Relaxed structures from a DFT study of an N vacancy near the interface of pseudomorphic Al0.5Ga0.5N on GaN(0001)

They can include metastable forms and reference structures, such as a clean host or a free molecule. Learned potentials proposed many of the starting structures, and made any amorphous part.

A periodic cell (Al40Ga120N159, charge +1), relaxed in r2SCAN:
319
Lattice="12.7344 0 0 0 11.0283 0 0 0 25.6158" pbc="T T T"
N 0.004 1.841 0.723
N 3.185 1.845 0.669
N 6.371 1.843 0.722
N 9.551 1.839 0.679
N 1.597 4.595 0.669
N 4.781 4.6 0.715
N 7.958 4.595 0.677
N 11.147 4.598 0.724
N 0.001 7.353 0.679
N 3.189 7.355 0.722
N 6.365 7.352 0.677
N 9.554 7.355 0.726
N 1.596 10.114 0.724
N 4.775 10.111 0.679
N 7.962 10.112 0.726
N 11.142 10.11 0.679
Ga 4.77 0.919 1.341
Ga 11.14 0.918 1.342
Ga 3.181 3.676 1.342
Ga 9.549 3.674 1.343
Ga 1.587 6.431 1.341
Ga 7.956 6.432 1.343
Ga 6.363 9.19 1.344
Ga 12.731 9.19 1.342
Ga 1.6 0.927 1.351
Ga 7.968 0.924 1.356
Ga 0.009 3.681 1.351
Ga 6.375 3.682 1.356
Ga 4.783 6.439 1.356
Ga 11.15 6.439 1.355
Ga 3.19 9.197 1.355
Ga 9.559 9.196 1.356
N 1.596 0.923 3.301
N 4.774 0.92 3.294
N 7.961 0.922 3.304
N 11.142 0.92 3.296
N 0.004 3.68 3.301
N 3.184 3.677 3.294
N 6.369 3.679 3.303
N 9.55 3.677 3.296
N 1.592 6.433 3.294
N 4.778 6.435 3.303
N 7.957 6.433 3.296
N 11.145 6.436 3.304
N 0 9.191 3.296
N 3.187 9.192 3.303
N 6.366 9.19 3.296
N 9.553 9.193 3.305
Ga 0.001 1.84 3.936
Ga 3.185 1.841 3.94
Ga 6.367 1.839 3.938
Ga 9.553 1.84 3.941
Ga 1.594 4.597 3.94
Ga 4.776 4.596 3.939
Ga 7.961 4.597 3.941
Ga 11.144 4.596 3.936
Ga 0.002 7.354 3.94
Ga 3.183 7.353 3.937
Ga 6.369 7.354 3.942
Ga 9.551 7.353 3.938
Ga 1.592 10.111 3.936
Ga 4.777 10.111 3.94
Ga 7.959 10.11 3.938
Ga 11.145 10.112 3.941
N 0 1.838 5.891
N 3.184 1.839 5.893
N 6.367 1.838 5.892
N 9.551 1.839 5.894
N 1.593 4.596 5.893
N 4.775 4.595 5.892
N 7.959 4.596 5.894
N 11.142 4.595 5.891
N 0.001 7.353 5.893
N 3.184 7.352 5.892
N 6.367 7.353 5.894
N 9.55 7.352 5.892
N 1.592 10.11 5.891
N 4.776 10.11 5.894
N 7.958 10.11 5.892
N 11.143 10.11 5.894
Ga 1.591 0.919 6.529
Ga 4.775 0.919 6.53
Ga 7.958 0.919 6.53
Ga 11.143 0.92 6.529
Ga 0 3.676 6.529
Ga 3.184 3.677 6.53
Ga 6.367 3.676 6.53
Ga 9.551 3.676 6.529
Ga 1.592 6.434 6.529
Ga 4.775 6.433 6.53
Ga 7.959 6.434 6.53
Ga 11.142 6.433 6.529
Ga 0 9.191 6.529
Ga 3.183 9.191 6.529
Ga 6.367 9.191 6.53
Ga 9.55 9.19 6.529
N 1.59 0.918 8.486
N 4.774 0.918 8.485
N 7.957 0.918 8.487
N 11.141 0.918 8.484
N 3.183 3.675 8.485
N 6.365 3.675 8.488
N 9.549 3.675 8.485
N 12.733 3.675 8.486
N 1.591 6.432 8.485
N 4.774 6.432 8.488
N 7.957 6.432 8.485
N 11.141 6.432 8.487
N -0.001 9.189 8.484
N 3.182 9.189 8.487
N 6.366 9.189 8.485
N 9.549 9.189 8.487
Ga 3.183 1.837 9.118
Ga 6.365 1.836 9.121
Ga 9.55 1.837 9.118
Ga 12.732 1.836 9.12
Ga 1.591 4.594 9.118
Ga 4.773 4.593 9.121
Ga 7.959 4.594 9.119
Ga 11.14 4.593 9.12
Ga 9.548 7.35 9.121
Ga 0 7.351 9.117
Ga 3.181 7.35 9.121
Ga 6.367 7.351 9.119
Ga 1.589 10.107 9.12
Ga 4.775 10.108 9.119
Ga 7.956 10.107 9.121
Ga 11.142 10.108 9.117
N 3.184 1.837 11.075
N 6.362 1.834 11.081
N 9.55 1.837 11.075
N 12.73 1.834 11.08
N 1.592 4.594 11.075
N 4.771 4.591 11.082
N 7.958 4.594 11.076
N 11.137 4.591 11.08
N 3.179 7.348 11.081
N 9.545 7.348 11.081
N 0 7.35 11.075
N 6.367 7.35 11.076
N 1.587 10.105 11.08
N 4.775 10.108 11.077
N 7.953 10.105 11.081
N 11.142 10.108 11.073
Ga 1.591 0.917 11.704
Ga 4.771 0.915 11.716
Ga 7.957 0.917 11.705
Ga 11.138 0.915 11.714
Ga 3.179 3.672 11.716
Ga 6.366 3.674 11.706
Ga 9.545 3.672 11.716
Ga 12.733 3.674 11.704
Ga 1.587 6.429 11.716
Ga 4.774 6.431 11.706
Ga 7.954 6.429 11.718
Ga 11.141 6.431 11.704
Ga 3.182 9.188 11.705
Ga 6.363 9.185 11.716
Ga 9.55 9.188 11.704
Ga 12.73 9.186 11.713
N 1.621 0.934 13.661
N 4.742 0.898 13.688
N 7.986 0.934 13.663
N 11.108 0.898 13.683
N 0.028 3.691 13.661
N 3.15 3.655 13.687
N 6.395 3.691 13.665
N 9.514 3.655 13.687
N 1.558 6.412 13.687
N 4.803 6.447 13.664
N 7.923 6.41 13.69
N 11.171 6.448 13.66
N 3.212 9.203 13.663
N 6.333 9.166 13.688
N 9.579 9.205 13.66
N 12.7 9.169 13.683
Al 3.18 1.834 14.261
Ga 6.365 1.836 14.276
Al 9.548 1.834 14.261
Ga 12.732 1.835 14.271
Al 1.589 4.591 14.261
Ga 4.773 4.592 14.273
Al 7.954 4.59 14.267
Ga 11.14 4.592 14.271
Ga 3.183 7.348 14.275
Al 6.362 7.347 14.267
Ga 9.549 7.349 14.271
Al 12.731 7.349 14.259
Ga 1.589 10.106 14.271
Al 4.773 10.105 14.261
Ga 7.957 10.105 14.272
Al 11.14 10.106 14.259
N 3.148 1.817 16.163
N 9.515 1.815 16.16
N 0.026 1.851 16.234
N 6.393 1.855 16.245
N 1.556 4.572 16.163
N 4.8 4.607 16.243
N 7.917 4.569 16.171
N 11.167 4.609 16.235
N 6.326 7.325 16.171
N 12.697 7.33 16.159
N 3.213 7.362 16.245
N 9.575 7.365 16.235
N 1.618 10.123 16.234
N 4.739 10.085 16.161
N 7.984 10.122 16.236
N 11.106 10.086 16.158
Al 1.591 0.917 16.792
Ga 4.764 0.908 16.795
Al 7.962 0.917 16.793
Ga 11.132 0.91 16.797
Ga 3.173 3.668 16.795
Al 6.36 3.677 16.803
Ga 9.54 3.666 16.797
Al 12.733 3.674 16.792
Ga 1.577 6.426 16.795
Al 4.774 6.423 16.803
Ga 7.95 6.425 16.799
Al 11.143 6.432 16.793
Al 3.184 9.19 16.792
Ga 6.356 9.182 16.797
Al 9.553 9.189 16.793
Ga 12.722 9.183 16.796
N 1.624 0.938 18.69
N 7.992 0.934 18.692
N 0.031 3.694 18.691
N 6.383 3.696 18.724
N 4.801 6.434 18.724
N 11.174 6.451 18.691
N 3.215 9.208 18.691
N 9.584 9.207 18.691
N 4.741 0.893 18.762
N 11.108 0.898 18.761
N 3.146 3.654 18.773
N 9.512 3.655 18.764
N 1.553 6.414 18.761
N 7.924 6.411 18.765
N 6.331 9.164 18.764
N 12.699 9.17 18.76
Ga 0.003 1.84 19.325
Al 3.176 1.824 19.319
Ga 6.373 1.824 19.316
Al 9.546 1.832 19.325
Al 1.577 4.595 19.319
Al 7.955 4.593 19.322
Ga 11.147 4.599 19.323
Al 6.365 7.345 19.322
Ga 3.174 7.36 19.316
Ga 9.558 7.355 19.326
Al 12.723 7.351 19.325
Ga 1.592 10.113 19.323
Al 4.768 10.1 19.324
Ga 7.967 10.106 19.322
Al 11.136 10.105 19.326
Ga 4.761 4.584 19.372
N 3.157 1.821 21.216
N 9.516 1.817 21.221
N 1.564 4.582 21.215
N 7.924 4.577 21.219
N 6.333 7.326 21.219
N 12.696 7.335 21.22
N 4.739 10.086 21.221
N 11.106 10.088 21.22
N 6.404 1.833 21.285
N 0.032 1.86 21.289
N 11.179 4.615 21.288
N 3.197 7.385 21.285
N 9.579 7.366 21.291
N 1.619 10.136 21.288
N 7.993 10.119 21.288
Ga 3.174 3.672 21.831
Al 1.59 0.927 21.863
Ga 4.764 0.905 21.865
Al 7.982 0.902 21.864
Ga 11.138 0.911 21.862
Al 6.487 3.596 21.885
Al 0.005 3.676 21.863
Ga 9.567 3.664 21.864
Ga 1.568 6.434 21.865
Ga 7.959 6.431 21.871
Al 11.147 6.438 21.864
Al 4.764 6.574 21.886
Al 3.175 9.216 21.864
Ga 6.365 9.203 21.865
Al 9.561 9.188 21.864
Ga 12.723 9.189 21.863
N 6.401 3.701 23.74
N 4.812 6.45 23.74
N 1.632 0.946 23.753
N 4.744 0.898 23.816
N 7.996 0.941 23.755
N 11.111 0.902 23.818
N 0.041 3.7 23.753
N 3.166 3.667 23.786
N 9.518 3.658 23.817
N 1.558 6.418 23.816
N 7.927 6.415 23.82
N 11.18 6.456 23.756
N 3.221 9.212 23.755
N 6.333 9.169 23.818
N 9.588 9.213 23.757
N 12.702 9.174 23.819
Ga 0.006 1.844 24.393
Al 3.185 1.836 24.392
Ga 6.373 1.827 24.399
Al 9.552 1.837 24.402
Al 1.589 4.6 24.392
Ga 4.781 4.599 24.393
Al 7.968 4.601 24.404
Ga 11.153 4.602 24.395
Ga 3.175 7.363 24.399
Al 6.376 7.355 24.405
Ga 9.563 7.36 24.397
Al 12.729 7.356 24.401
Ga 1.595 10.118 24.394
Al 4.773 10.106 24.403
Ga 7.97 10.111 24.398
Al 11.142 10.111 24.401

A periodic cell (Al40Ga120N159, charge +3), relaxed in HSE06:
319
Lattice="12.7344 0 0 0 11.0283 0 0 0 25.6158" pbc="T T T"
N 0.003 1.841 0.721
N 3.182 1.838 0.689
N 6.368 1.838 0.736
N 9.547 1.838 0.677
N 1.59 4.595 0.689
N 4.777 4.597 0.7
N 7.957 4.596 0.69
N 11.144 4.596 0.724
N 3.184 7.354 0.736
N 6.366 7.352 0.69
N 9.552 7.354 0.726
N 12.732 7.352 0.681
N 1.595 10.112 0.723
N 4.773 10.107 0.68
N 7.959 10.111 0.724
N 11.14 10.109 0.678
Ga 11.137 0.915 1.35
Ga 1.59 0.921 1.371
Ga 4.769 0.911 1.366
Ga 7.971 0.92 1.372
Ga 0 3.676 1.371
Ga 3.178 3.674 1.358
Ga 6.372 3.681 1.37
Ga 9.549 3.67 1.358
Ga 1.579 6.434 1.365
Ga 4.781 6.436 1.371
Ga 7.96 6.434 1.365
Ga 11.147 6.438 1.368
Ga 3.187 9.2 1.374
Ga 6.362 9.192 1.361
Ga 9.559 9.195 1.366
Ga 12.726 9.189 1.352
N 1.593 0.921 3.309
N 4.772 0.918 3.305
N 7.96 0.921 3.31
N 11.14 0.919 3.296
N 0.001 3.678 3.309
N 3.183 3.677 3.299
N 6.365 3.679 3.306
N 9.548 3.675 3.301
N 1.589 6.433 3.305
N 4.776 6.432 3.306
N 7.956 6.433 3.304
N 11.143 6.435 3.308
N 3.185 9.192 3.311
N 6.364 9.19 3.303
N 9.551 9.192 3.307
N 12.732 9.19 3.298
Ga 12.731 1.838 3.949
Ga 11.141 4.596 3.949
Ga 9.55 7.354 3.949
Ga 1.589 10.109 3.95
Ga 7.958 10.109 3.95
Ga 11.143 10.111 3.948
Ga 3.183 1.839 3.953
Ga 6.366 1.838 3.951
Ga 9.552 1.839 3.952
Ga 1.591 4.596 3.953
Ga 4.774 4.595 3.954
Ga 7.959 4.596 3.953
Ga 3.182 7.352 3.951
Ga 6.367 7.353 3.953
Ga 12.733 7.355 3.952
Ga 4.776 10.109 3.957
N -0.001 1.838 5.897
N 3.183 1.84 5.901
N 6.365 1.839 5.899
N 9.55 1.839 5.899
N 1.592 4.595 5.9
N 4.774 4.595 5.901
N 7.957 4.595 5.9
N 11.141 4.595 5.898
N 0 7.353 5.9
N 3.183 7.352 5.899
N 6.365 7.352 5.901
N 9.549 7.352 5.898
N 1.591 10.11 5.898
N 4.775 10.11 5.903
N 7.957 10.11 5.898
N 11.142 10.11 5.896
Ga 1.59 0.919 6.536
Ga 4.774 0.92 6.538
Ga 7.957 0.919 6.536
Ga 11.142 0.919 6.534
Ga 3.183 3.677 6.54
Ga 6.366 3.676 6.539
Ga 9.55 3.676 6.536
Ga 12.733 3.676 6.536
Ga 1.591 6.434 6.537
Ga 4.774 6.433 6.54
Ga 7.958 6.433 6.537
Ga 11.141 6.433 6.535
Ga 3.181 9.19 6.537
Ga 6.367 9.19 6.537
Ga 9.55 9.191 6.534
Ga 12.733 9.191 6.534
N 1.591 0.92 8.492
N 4.774 0.92 8.493
N 7.956 0.919 8.493
N 11.141 0.919 8.488
N -0.001 3.677 8.492
N 3.183 3.677 8.495
N 6.364 3.677 8.497
N 9.548 3.677 8.49
N 1.591 6.433 8.492
N 4.773 6.432 8.497
N 7.956 6.433 8.492
N 11.14 6.433 8.49
N 3.182 9.189 8.493
N 6.366 9.189 8.492
N 9.549 9.19 8.49
N 12.733 9.191 8.488
Ga 3.183 1.839 9.121
Ga 6.365 1.838 9.124
Ga 9.551 1.839 9.116
Ga 12.731 1.837 9.119
Ga 1.591 4.595 9.12
Ga 4.773 4.595 9.127
Ga 7.958 4.595 9.121
Ga 11.14 4.595 9.119
Ga 3.181 7.351 9.124
Ga 6.366 7.352 9.121
Ga 9.549 7.352 9.119
Ga 12.733 7.354 9.116
Ga 1.588 10.108 9.119
Ga 4.775 10.11 9.117
Ga 7.957 10.108 9.119
Ga 11.142 10.11 9.116
N 3.183 1.841 11.085
N 6.364 1.839 11.091
N 9.552 1.839 11.076
N 12.729 1.836 11.081
N 1.594 4.595 11.085
N 4.771 4.594 11.097
N 7.957 4.595 11.085
N 11.138 4.594 11.081
N 3.182 7.35 11.091
N 0 7.354 11.076
N 6.365 7.352 11.085
N 9.547 7.351 11.082
N 1.587 10.108 11.082
N 4.776 10.111 11.078
N 7.955 10.107 11.082
N 11.143 10.11 11.076
Ga 1.588 0.919 11.695
Ga 4.771 0.916 11.706
Ga 7.963 0.918 11.695
Ga 11.138 0.917 11.707
Ga 3.179 3.675 11.714
Ga 6.367 3.677 11.706
Ga 9.549 3.673 11.706
Ga 12.731 3.675 11.695
Ga 1.584 6.434 11.705
Ga 4.775 6.434 11.706
Ga 7.958 6.433 11.707
Ga 11.142 6.434 11.696
Ga 3.183 9.194 11.696
Ga 6.364 9.191 11.707
Ga 9.552 9.191 11.696
Ga 12.729 9.189 11.707
N 1.617 0.936 13.658
N 4.744 0.898 13.684
N 7.991 0.935 13.659
N 11.111 0.901 13.683
N 0.026 3.692 13.658
N 3.155 3.661 13.711
N 6.392 3.695 13.688
N 9.521 3.657 13.682
N 1.556 6.418 13.683
N 4.803 6.448 13.689
N 7.93 6.417 13.683
N 11.171 6.45 13.659
N 3.211 9.211 13.66
N 6.336 9.175 13.684
N 9.581 9.208 13.659
N 12.701 9.173 13.682
Al 3.179 1.823 14.239
Al 9.552 1.837 14.248
Al 1.576 4.601 14.238
Al 7.969 4.6 14.242
Al 6.376 7.359 14.242
Al 12.727 7.354 14.247
Al 4.773 10.106 14.247
Al 11.14 10.11 14.248
Ga 6.371 1.824 14.25
Ga 12.731 1.839 14.258
Ga 4.776 4.596 14.264
Ga 11.142 4.598 14.257
Ga 3.171 7.362 14.25
Ga 9.555 7.356 14.259
Ga 1.587 10.11 14.258
Ga 7.964 10.109 14.258
N 1.539 4.585 16.149
N 3.146 1.799 16.151
N 6.401 1.836 16.226
N 9.52 1.82 16.156
N 0.026 1.856 16.231
N 7.943 4.583 16.15
N 11.169 4.614 16.23
N 6.348 7.347 16.151
N 12.699 7.334 16.154
N 3.197 7.383 16.226
N 9.58 7.369 16.23
N 1.613 10.125 16.231
N 4.742 10.09 16.158
N 7.992 10.124 16.231
N 11.109 10.091 16.154
N 4.802 4.611 16.337
Ga 3.105 3.633 16.712
Al 6.43 3.645 16.724
Al 4.778 6.505 16.725
Al 1.58 0.912 16.776
Ga 4.769 0.906 16.776
Al 7.977 0.912 16.774
Ga 11.133 0.91 16.781
Ga 9.555 3.667 16.778
Al 12.722 3.676 16.775
Ga 1.571 6.438 16.776
Ga 7.96 6.434 16.778
Al 11.145 6.438 16.777
Al 3.179 9.207 16.775
Ga 6.365 9.199 16.779
Al 9.56 9.191 16.776
Ga 12.718 9.184 16.779
N 1.623 0.942 18.683
N 7.997 0.937 18.683
N 3.135 3.649 18.748
N 0.033 3.697 18.683
N 6.424 3.678 18.672
Ga 4.774 4.596 18.719
N 4.805 6.483 18.672
N 11.175 6.455 18.682
N 3.215 9.216 18.685
N 9.588 9.206 18.681
N 4.745 0.904 18.758
N 11.111 0.901 18.755
N 9.518 3.658 18.753
N 1.561 6.416 18.756
N 7.923 6.414 18.757
N 6.335 9.174 18.756
N 12.699 9.17 18.751
Ga 0.001 1.843 19.305
Al 3.175 1.819 19.294
Ga 6.382 1.819 19.291
Al 9.552 1.835 19.307
Al 1.571 4.602 19.293
Al 7.968 4.6 19.297
Ga 11.148 4.607 19.293
Ga 3.171 7.372 19.291
Al 6.375 7.358 19.298
Ga 9.563 7.359 19.311
Al 12.722 7.354 19.311
Ga 1.584 10.113 19.296
Al 4.77 10.104 19.308
Ga 7.979 10.107 19.293
Al 11.137 10.106 19.311
N 3.144 1.791 21.205
N 9.517 1.823 21.213
N 1.537 4.589 21.204
N 7.94 4.584 21.204
N 6.348 7.346 21.205
N 12.7 7.329 21.212
N 4.739 10.09 21.217
N 11.106 10.088 21.211
N 6.415 1.812 21.273
N 0.03 1.867 21.282
N 11.172 4.63 21.267
N 3.186 7.404 21.272
N 9.578 7.363 21.282
N 1.596 10.126 21.268
N 8.012 10.112 21.267
Al 1.547 0.876 21.857
Ga 4.769 0.9 21.88
Al 8.015 0.865 21.855
Ga 11.135 0.903 21.859
Ga 9.611 3.667 21.857
Al 12.681 3.681 21.857
Ga 1.56 6.447 21.879
Ga 7.967 6.438 21.878
Al 11.145 6.446 21.86
Ga 6.394 9.248 21.858
Al 9.572 9.18 21.859
Ga 12.706 9.177 21.859
Al 3.148 9.255 21.856
Al 6.779 3.44 22
Ga 2.796 3.453 21.985
Al 4.777 6.908 22
N 1.63 0.944 23.743
N 7.992 0.942 23.743
N 0.039 3.701 23.743
N 3.218 9.207 23.744
N 9.587 9.212 23.749
N 4.742 0.895 23.819
N 11.109 0.903 23.81
N 3.147 3.655 23.813
N 6.407 3.693 23.754
N 9.512 3.659 23.805
N 1.555 6.416 23.819
N 7.927 6.415 23.82
N 4.811 6.459 23.755
N 11.177 6.454 23.75
N 6.332 9.166 23.806
N 12.7 9.173 23.811
Ga -0.001 1.842 24.402
Al 3.181 1.8 24.438
Ga 6.372 1.799 24.437
Al 9.552 1.835 24.409
Al 1.557 4.615 24.437
Ga 4.785 4.601 24.393
Al 7.983 4.616 24.438
Ga 11.149 4.608 24.407
Ga 3.149 7.372 24.437
Al 6.397 7.361 24.438
Ga 9.569 7.364 24.406
Al 12.718 7.359 24.412
Ga 1.585 10.112 24.406
Al 4.77 10.096 24.414
Ga 7.977 10.108 24.408
Al 11.139 10.11 24.406

A periodic cell (Al40Ga120N159, charge +2, net moment 1 μB), relaxed in HSE06:
319
Lattice="12.7344 0 0 0 11.0283 0 0 0 25.6158" pbc="T T T"
N 0.003 1.841 0.722
N 3.183 1.84 0.68
N 6.369 1.84 0.728
N 9.548 1.838 0.678
N 1.592 4.595 0.68
N 4.778 4.598 0.707
N 7.957 4.595 0.683
N 11.145 4.597 0.724
N 3.186 7.354 0.728
N 6.365 7.352 0.683
N 9.552 7.354 0.724
N 12.733 7.352 0.679
N 1.595 10.112 0.723
N 4.773 10.109 0.679
N 7.96 10.111 0.724
N 11.14 10.109 0.678
Ga 11.138 0.916 1.344
Ga 3.179 3.675 1.348
Ga 9.548 3.672 1.348
Ga 12.728 9.189 1.345
Ga 1.593 0.923 1.36
Ga 4.769 0.914 1.352
Ga 7.969 0.922 1.363
Ga 0.003 3.678 1.36
Ga 6.373 3.681 1.361
Ga 1.582 6.432 1.351
Ga 4.781 6.437 1.361
Ga 7.957 6.433 1.351
Ga 11.148 6.438 1.36
Ga 3.188 9.198 1.363
Ga 6.362 9.191 1.35
Ga 9.558 9.195 1.359
N 1.594 0.921 3.305
N 4.773 0.919 3.299
N 7.96 0.921 3.306
N 11.14 0.919 3.295
N 0.002 3.678 3.305
N 3.183 3.677 3.295
N 6.367 3.679 3.303
N 9.548 3.676 3.297
N 1.59 6.433 3.298
N 4.777 6.433 3.303
N 7.956 6.433 3.299
N 11.144 6.435 3.305
N 3.185 9.192 3.306
N 6.364 9.19 3.298
N 9.552 9.192 3.305
N 12.732 9.19 3.296
Ga 3.184 1.84 3.945
Ga 6.366 1.838 3.942
Ga 9.552 1.839 3.945
Ga 12.732 1.838 3.941
Ga 1.592 4.596 3.945
Ga 4.774 4.595 3.945
Ga 7.96 4.596 3.945
Ga 11.141 4.596 3.941
Ga 0 7.354 3.945
Ga 3.182 7.352 3.942
Ga 6.368 7.353 3.946
Ga 9.55 7.353 3.942
Ga 1.59 10.11 3.942
Ga 4.776 10.11 3.947
Ga 7.958 10.109 3.942
Ga 11.143 10.111 3.943
N -0.001 1.838 5.894
N 3.183 1.84 5.896
N 6.366 1.839 5.895
N 9.55 1.839 5.896
N 1.592 4.596 5.896
N 4.774 4.596 5.896
N 7.958 4.596 5.896
N 11.141 4.595 5.894
N 0 7.353 5.896
N 3.183 7.352 5.895
N 6.366 7.353 5.896
N 9.549 7.352 5.894
N 1.591 10.11 5.894
N 4.775 10.11 5.897
N 7.957 10.11 5.894
N 11.142 10.11 5.894
Ga 1.59 0.919 6.531
Ga 4.775 0.92 6.532
Ga 7.958 0.919 6.531
Ga 11.142 0.919 6.53
Ga 3.183 3.677 6.533
Ga 6.366 3.676 6.533
Ga 9.55 3.677 6.531
Ga 12.733 3.676 6.531
Ga 1.591 6.434 6.532
Ga 4.774 6.433 6.533
Ga 7.958 6.434 6.532
Ga 11.141 6.433 6.531
Ga -0.001 9.191 6.53
Ga 3.182 9.19 6.532
Ga 6.367 9.191 6.532
Ga 9.55 9.191 6.53
N 1.591 0.919 8.489
N 4.774 0.92 8.488
N 7.957 0.919 8.489
N 11.141 0.919 8.486
N 3.183 3.677 8.489
N 6.365 3.676 8.491
N 9.549 3.677 8.487
N 12.733 3.676 8.489
N 1.591 6.433 8.488
N 4.774 6.433 8.491
N 7.957 6.433 8.488
N 11.141 6.433 8.488
N 3.182 9.19 8.49
N 6.366 9.19 8.488
N 9.549 9.19 8.488
N 12.733 9.191 8.486
Ga 3.183 1.839 9.118
Ga 6.365 1.838 9.121
Ga 9.55 1.839 9.116
Ga 12.731 1.838 9.118
Ga 1.591 4.596 9.118
Ga 4.773 4.595 9.123
Ga 7.958 4.596 9.118
Ga 11.14 4.595 9.118
Ga -0.001 7.353 9.116
Ga 3.181 7.352 9.121
Ga 6.367 7.353 9.118
Ga 9.548 7.352 9.118
Ga 1.589 10.109 9.118
Ga 4.775 10.11 9.117
Ga 7.957 10.109 9.119
Ga 11.142 10.11 9.116
N 3.184 1.84 11.08
N 6.363 1.838 11.085
N 9.551 1.839 11.075
N 12.73 1.836 11.081
N 1.593 4.596 11.079
N 4.771 4.594 11.088
N 7.958 4.596 11.08
N 11.138 4.594 11.081
N 0 7.353 11.075
N 3.18 7.35 11.085
N 6.367 7.353 11.08
N 9.546 7.351 11.081
N 1.587 10.108 11.081
N 4.776 10.11 11.077
N 7.955 10.108 11.081
N 11.143 10.11 11.075
Ga 1.59 0.919 11.699
Ga 4.771 0.917 11.71
Ga 7.961 0.919 11.699
Ga 11.138 0.917 11.71
Ga 3.179 3.675 11.713
Ga 6.367 3.677 11.704
Ga 9.547 3.674 11.71
Ga 12.732 3.676 11.698
Ga 1.586 6.433 11.709
Ga 4.775 6.434 11.704
Ga 7.956 6.432 11.711
Ga 11.142 6.434 11.699
Ga 3.183 9.193 11.699
Ga 6.364 9.19 11.71
Ga 9.551 9.191 11.699
Ga 12.729 9.189 11.71
N 1.619 0.936 13.66
N 4.744 0.9 13.686
N 7.989 0.936 13.661
N 11.111 0.901 13.683
N 0.027 3.693 13.66
N 3.152 3.659 13.697
N 6.394 3.694 13.673
N 9.519 3.658 13.684
N 1.558 6.417 13.685
N 4.803 6.45 13.674
N 7.928 6.416 13.686
N 11.171 6.45 13.66
N 3.212 9.209 13.661
N 6.336 9.173 13.685
N 9.58 9.208 13.66
N 12.702 9.173 13.683
Al 3.179 1.831 14.248
Al 1.582 4.597 14.248
Ga 6.37 1.832 14.261
Al 9.55 1.837 14.254
Ga 12.733 1.839 14.265
Ga 4.776 4.596 14.267
Al 7.962 4.596 14.252
Ga 11.142 4.597 14.265
Ga 3.178 7.357 14.261
Al 6.369 7.355 14.252
Ga 9.553 7.355 14.265
Al 12.729 7.353 14.253
Ga 1.589 10.11 14.265
Al 4.773 10.107 14.253
Ga 7.962 10.11 14.265
Al 11.14 10.109 14.254
N 3.148 1.811 16.157
N 6.397 1.848 16.234
N 9.518 1.819 16.158
N 0.026 1.855 16.233
N 1.55 4.58 16.157
N 7.931 4.578 16.159
N 11.169 4.613 16.233
N 6.338 7.338 16.16
N 12.699 7.334 16.157
N 3.205 7.374 16.234
N 9.578 7.368 16.233
N 1.616 10.126 16.233
N 4.742 10.09 16.159
N 7.988 10.124 16.234
N 11.108 10.091 16.157
N 4.801 4.611 16.273
Ga 3.144 3.655 16.744
Al 1.586 0.917 16.783
Ga 4.766 0.909 16.783
Al 7.97 0.917 16.782
Ga 11.133 0.912 16.788
Al 6.394 3.665 16.753
Ga 9.548 3.668 16.786
Al 12.729 3.676 16.783
Ga 1.574 6.434 16.783
Ga 7.955 6.431 16.786
Al 11.145 6.437 16.785
Al 4.777 6.463 16.753
Al 3.183 9.2 16.782
Ga 6.361 9.192 16.786
Al 9.557 9.192 16.784
Ga 12.72 9.185 16.787
N 1.623 0.941 18.687
N 7.994 0.937 18.687
N 0.032 3.696 18.687
N 6.408 3.686 18.692
N 4.803 6.465 18.692
N 11.174 6.453 18.687
N 3.215 9.213 18.688
N 9.585 9.208 18.686
N 4.743 0.901 18.758
N 11.11 0.901 18.757
N 3.139 3.652 18.757
N 9.516 3.658 18.758
N 1.558 6.417 18.757
N 7.924 6.414 18.759
N 6.334 9.171 18.759
N 12.7 9.172 18.755
Ga 4.771 4.594 19.013
Ga 0.002 1.842 19.316
Al 3.175 1.818 19.307
Ga 6.378 1.818 19.305
Al 9.549 1.834 19.317
Al 1.569 4.602 19.307
Al 7.966 4.6 19.31
Ga 11.148 4.604 19.31
Ga 3.169 7.371 19.305
Al 6.374 7.356 19.31
Ga 9.562 7.359 19.318
Al 12.721 7.354 19.318
Ga 1.589 10.115 19.311
Al 4.769 10.103 19.316
Ga 7.974 10.109 19.309
Al 11.136 10.107 19.319
N 3.15 1.806 21.21
N 9.517 1.82 21.217
N 1.548 4.586 21.209
N 7.931 4.58 21.211
N 6.339 7.337 21.211
N 12.698 7.332 21.215
N 4.739 10.091 21.218
N 11.106 10.088 21.215
N 6.407 1.827 21.278
N 0.03 1.862 21.285
N 11.174 4.621 21.279
N 3.193 7.392 21.277
N 9.577 7.365 21.285
N 1.61 10.131 21.279
N 7.999 10.118 21.278
Al 1.569 0.903 21.862
Ga 4.766 0.902 21.873
Al 7.997 0.89 21.861
Ga 11.135 0.906 21.86
Al 6.601 3.538 21.934
Ga 2.988 3.566 21.913
Ga 9.582 3.663 21.862
Al 12.71 3.676 21.862
Ga 1.563 6.441 21.872
Ga 7.962 6.435 21.873
Al 11.146 6.441 21.861
Al 4.771 6.704 21.934
Al 3.167 9.232 21.862
Ga 6.375 9.222 21.863
Al 9.565 9.187 21.861
Ga 12.714 9.184 21.86
N 1.629 0.943 23.749
N 0.038 3.7 23.749
N 4.742 0.898 23.817
N 7.993 0.94 23.75
N 11.109 0.902 23.814
N 3.152 3.659 23.808
N 6.405 3.695 23.752
N 9.515 3.659 23.812
N 1.557 6.416 23.817
N 7.926 6.415 23.818
N 4.81 6.457 23.752
N 11.178 6.454 23.753
N 3.218 9.21 23.75
N 6.333 9.169 23.812
N 9.587 9.211 23.752
N 12.7 9.173 23.814
Ga 0.002 1.842 24.397
Al 3.18 1.815 24.417
Ga 6.374 1.814 24.417
Al 9.551 1.835 24.405
Al 1.569 4.607 24.417
Ga 4.783 4.6 24.391
Al 7.975 4.607 24.42
Ga 11.15 4.604 24.4
Ga 3.163 7.369 24.417
Al 6.385 7.359 24.42
Ga 9.565 7.361 24.399
Al 12.723 7.356 24.406
Ga 1.59 10.114 24.399
Al 4.771 10.101 24.408
Ga 7.973 10.11 24.401
Al 11.139 10.11 24.403
